Simulation summary

hybrid DFT (HSE06) predicts that BaPb₃SbSe₂Br (Immm, no. 71) has a calculated E_g of 0.3 eV.

r²SCAN-L gives SbSO (I4/mmm, no. 139) (+1% axial strain in the [110] direction) a calculated E_g of 0.0 eV.